Computed values

[RPBE on r2SCAN geometries] Ru (ruthenium metal) (space group P63/mmc), Pt_Ru at the (0001) I2 stacking fault (remark: not checked against measurements): ΔE_seg (site adjacent to the fault plane, nearest position, negative = segregation favored) = -0.326 eV